DFT results

formula; space group; method; energy of mixing from NaBr and NaCl in the Fm-3m structure [meV/atom]
Na2BrCl; P4/mmm; SOGGA; 11.85